Formula  Space group  System  Functional  Remark  Result
perovskite SrTiO3 with 1 Ba for Sr in 4 formula units  -  (111) film at +2% biaxial strain, space group Pm, pseudocubic axes a ≤ b ≤ c, single domain at 0 K and fixed strain  DFT-PBEsol  the same calculation in r2SCAN+rVV10 missed its lab check; for one orientation of the dopants; the cell is polar, so this may be a frozen ferroelectric's response; omits the quantum motion that keeps real SrTiO3 non-polar  mean static relative permittivity 82.4; out-of-plane static κ 70.2; zero-frequency relative permittivity along a 63.5; static dielectric constant along b 91.9; c-axis static κ 91.9
gas-phase dissociation ZrCpMe2 → ZrCpMe + CH3  -  -  CCSD(T)//ωB97X-D3(BJ)  not checked against measurements  bond dissociation energy D_0 2.98 eV
a-SiO2 with a surface OH coverage of 4.1 per nm²  -  reaction O-H* + WF6 → O-WF5* + HF at a full inhibitor layer of (dimethylamino)trimethylsilane (bound by SiMe3(NMe2) + H* → SiC3H9* + C2H7N; 2.8 per nm²), surface cell area 1.45 nm²  r²SCAN+rVV10  one patch of a glass that a learned potential made; the slab has a lower form  Bader charge on the reacting O atom in the transition state -1.39 e; Bader charge on the reacting H atom in the transition state 0.70 e; Bader charge on the reacting W atom in the transition state 3.44 e; Bader charge on the reacting F atom in the transition state -0.71 e
rhombohedral ZnInGaO4  R3m, #160  Au-on-In substitution, ordered model, q = +2, n_def = 1×10²⁰ cm⁻³, without phonon-carrier scattering  HSE06 (partly with r²SCAN force constants) + T-matrix and Boltzmann transport  the same calculation in r2SCAN missed its lab check on dopants that give free carriers; the change in the bonds probably reaches beyond the atoms calculated; the real, disordered material conducts heat much less well  average mass-only phonon-defect scattering rate at 0.5 THz 0.0076 ns⁻¹; average mass-only phonon-defect scattering rate at 1 THz 0.13 ns⁻¹; average mass-only phonon-defect scattering rate at 1.5 THz 0.96 ns⁻¹; average mass-only phonon-defect scattering rate at 2 THz 8.5 ns⁻¹; average mass-only phonon-defect scattering rate at 3 THz 18 ns⁻¹; average mass-only phonon-defect scattering rate at 4 THz 33 ns⁻¹
gas-phase dissociative ionization e⁻ + ZnCl2(NCMe) → ZnCl2⁺ + MeCN + 2 e⁻  -  NCMe: acetonitrile  B2GP-PLYP-D3(BJ)//ωB97X-D3(BJ)  not checked against measurements  thermodynamic threshold energy at 0 K 12.35 eV
CuAu-ordered GaAlAs2  P-4m2, #115  interstitial Zn atom, alloy with ordered site occupancies  r²SCAN with HSE06 band edges  a further charge may be stable; a lower state may be missing  highest stable charge state 2 e; lowest stable net charge 0.00 e
zb-Al0.75Sc0.25N supercell whose cation sublattice is 8.33% zinc and whose anion sublattice is 8.33% oxygen  -  fully relaxed, single Al32Sc12Zn4N44O4 SQS  HSE06 on r²SCAN+rVV10 geometries  not checked against measurements  ΔE vs. wurtzite (B4) 102.3 meV per formula unit
rutile-type TiO2 with 4 Te substituted for Ti per 8 formula units  -  one quasi-random cell, stress-free, space group P1, the ideal rutile cell's axes a ≤ b, single domain at 0 K and fixed strain  DFT-PBEsol  the same calculation in r2SCAN+rVV10 missed its lab check; functionals give different forms of the rutile cell; the cell is polar, so this may be a frozen ferroelectric's response; undoped rutile TiO2 comes out much too soft  dielectric constant along c between fields of ±1 MV/cm 48.6; ΔP_c at 1 MV/cm (E ∥ c, stiffer sense) 4.06 μC/cm2; energy-storage density W at E = 1 MV/cm (E ∥ c, stiffer polarity) 2.00 J/cm³; change in c-axis polarization on applying 1 MV/cm along c with the softer polarity 4.37 μC/cm2; ESD at 1 MV/cm (along c, softer polarity) 2.21 J/cm³
β-Ga2O3  C2/m  Na on Ga's site, in its lowest form at each charge  hybrid DFT (HSE06)  the supercell may bias an open shell's anisotropy; not checked against measurements  shift of the defect formation energy on -1.5% hydrostatic volume change, q = -1, Fermi level pinned at the valence band maximum 157 meV; shift of the defect formation energy on +1.5% hydrostatic volume change, q = -1, Fermi level pinned at the valence band maximum -165 meV; formation enthalpy change of the defect in charge state -1 with +2% equibiaxial strain in the (001) plane, Fermi energy at the valence-band edge -454 meV; change in defect formation energy at +1% strain under uniaxial stress along [100], charge state -1, Fermi level at the VBM -41 meV
Ru(0001), with a quarter layer of O in hcp hollows (2×2)  -  surface Ru atom (bonded to H and 9 Ru, and to Si of the adsorbate; 1.1 Å below the adsorbate-free surface's top heavy atom; one of 4 alike) beside reacted Si2H6 (split into 2 × SiH2 (on O and Ru) and 2 × H (on Ru)), coverage 0.99 per nm²  RPBE ΔSCF on r²SCAN+rVV10 geometries  its lab check passed, but had no case like this; other products may be lower  Ru 3d5/2 core-level binding energy (CLBE, Fermi-level reference, aligned to one measured peak) 279.75 eV; Ru 3d5/2 CLS relative to the substrate component -0.24 eV
OSiO* -> SiO* + O* on PtSi(011) with Si termination, in the b < a < c setting  -  -  optB88-vdW//rev-vdW-DF2  not checked against measurements; the surface itself rearranges  Δ_rE for separately adsorbed species 1.39 eV
scission of surface-bound CH3C(C)CH into surface-bound CH3CC and CH on the Al/Co termination of CoAl(110)  -  -  RPBE//rev-vdW-DF2  not checked against measurements  Δ_rE for separately adsorbed species -0.56 eV
ligand loss from Mo((CH3)3CN)(N(CH3)2)* to give Mo(N(CH3)2)* and (CH3)3CN* on Mo(110)  -  -  rev-vdW-DF2  this method puts whole depositions too far uphill  Δ_rE for separately adsorbed species -0.09 eV
clean AlN(10-10)  -  reaction Ge (adatom) + Al (top layer) → Ge (top layer) + Al (adatom) (an adatom's exchange into the top layer), 1.23 nm² cell  ωB97M-V//r²SCAN+rVV10  not checked against measurements  activation barrier 2.64 eV; energy barrier of the reverse step 1.57 eV
the aqueous cleavage of the Si-N bond of SiH-NH at a corner of the cage Si4(NH)6, whose other corners bear H (a cluster model of silicon nitride) by HF with H3O⁺  -  3 further explicit waters, etchant at 1 mol/L, its parts already together, an alternative to the lowest path found, direct path with no adduct  ωB97M-V/C-PCM//B3LYP-D4  this method missed its lab check; ωB97M-V's Si-N barriers are far below those from measured etch rates  overall free-energy barrier ΔG‡ (25 °C, largest climb from the reactants or any earlier minimum) 0.1 kJ mol⁻¹
wurtzite GaN  P63mc  P on N's site, neutral, 1e20 defects/cm³  PBEsol (partly with r²SCAN force constants) + T-matrix and Boltzmann transport  the same calculation in r2SCAN missed its lab check  in-plane (⊥ c) lattice thermal conductivity at 300 K 151 W/m·K; c-axis lattice thermal conductivity κ_L at 300 K 151 W/m·K
unpassivated silicon (100) in the p(2×2) tilted-dimer structure  -  Si atom (bonded to 4 O) of intact adsorbed Si(OEt)4, adsorbed at an areal density of 0.85/nm²  HSE06 ΔSCF on r²SCAN+rVV10 geometries  not checked against measurements; at best metastable, as a reacted form is lower  core-level Si 2p3/2 binding-energy shift (relative to Si bonded to 4 O in gaseous Si(OEt)4) 0.88 eV
a-HfO2 with a surface OH coverage of 6.7 per nm²  -  reaction Hf(NMe2)4 → HfC8H24N4(H)* (in which the surface's O-H bond parts, with what it took from the surface in brackets; Hf(NMe2)4 = tetrakis(dimethylamido)hafnium) at a full inhibitor layer of methoxytrimethylsilane (bound by SiMe3(OMe) + H* → SiC3H9* + CH4O; 2.5 per nm²), less one molecule per cell,, surface cell area 1.19 nm²  HSE06-D3(BJ)//r²SCAN+rVV10  not checked against measurements; one patch of a glass that a learned potential made  adsorbed-product state energy with respect to the isolated reactants -1.50 eV
gaseous CoF3  -  name: cobalt trifluoride  binary-encounter-Bethe (BEB) theory on Hartree-Fock orbitals with an ωB97M-V threshold  not checked against measurements; Hartree-Fock's electronic state may differ from DFT's  total ionization cross section at an incident electron energy of 15 eV 0.0273 Å²; total ionization cross section at an incident electron energy of 20 eV 0.422 Å²; total ionization cross section at an incident electron energy of 30 eV 1.98 Å²; total ionization cross section at an incident electron energy of 50 eV 3.87 Å²; total ionization cross section at an incident electron energy of 70 eV 4.76 Å²; total ionization cross section at an incident electron energy of 100 eV 5.27 Å²
near-interfacial oxygen vacancy in the Al2O3/Si(001) system  -  6.7 Å into the amorphous Al2O3 from interface 1, the upper (001) face of Si against Al2O3, at a site bonded to 3 Al, Fermi level at the VBM of Si, against O2 molecules  hybrid DFT (HSE06)  one site in one model; includes a wider rearrangement of the stack; not converged with the cell's size; a lower structure may be missing; not checked against measurements  formation energy (q = +2) 4.57 eV
H2S on clean In0.5Ga0.5As(110)  -  not dissociated, surface concentration 0.69E14 cm-2  HSE06-D3//r²SCAN+rVV10  the same calculation in r2SCAN+rVV10 missed its lab check; the alloy is an ordered stand-in  energy of adsorption, negative when adsorption is favorable -0.92 eV
the gas-phase dissociation AlH2(NH2)⁺ → AlH(NH2) + H⁺  -  -  ωB97M-V//ωB97X-D3(BJ)  not checked against measurements  fragmentation energy at 0 K 7.69 eV
the product complex of the gas-phase ligand exchange Rh(C2H4)2(acac) + AlH3 → RhH(C2H4)2 + AlH2(acac)  -  singlet; acac: acetylacetonate  ωB97M-V//ωB97X-D3(BJ)  not checked against measurements  ΔH(298 K) relative to separated reactants -253.3 kJ mol⁻¹
amorphous Al2O3 with 7.2 OH per nm²  -  reaction Ru(tmm)(CO)3 → Ru(tmm)(CO)2* + CO (Ru(tmm)(CO)3 = tricarbonyl(trimethylenemethane)ruthenium) at a full inhibitor layer of bis(dimethylamino)dimethylsilane (bound by SiMe2(NMe2)2 + H* → SiC4H12N* + C2H7N; 1.8 per nm²), less one molecule per cell,, 1.11 nm² cell  HSE06-D3(BJ)//r²SCAN+rVV10  not checked against measurements; an unconfirmed saddle; one patch of a glass that a learned potential made; the slab has a lower form  ΔE‡ relative to the separated reactants 0.84 eV; activation barrier relative to the adsorbed state 1.69 eV; transition-state destabilization by the inhibitor (positive if raised), inhibited minus uninhibited surface at their respective best sites 0.09 eV